DFT results

## InGaZnO4 in a low-density amorphous state at 5.24 g/cm³, O atom (bonded to 2 In, 1 Ga and 1 Zn; to 1 In, 1 Ga and 1 Zn without the defect; 2.86 Å from the defect) at an O vacancy holding two H (charge 0; as two H on metals; the missing O was bonded to 2 Ga and 1 Zn; nearest metals Ga at 1.7 Å, Ga at 1.9 Å, Zn at 3.4 Å, In at 3.9 Å and Ga at 4.1 Å)
r2SCAN results
remark: such values missed their lab check; a learned potential made the glass
¹⁷O quadrupole coupling constant (C_Q): 3.41 MHz
asymmetry parameter of the nuclear quadrupole interaction: 0.46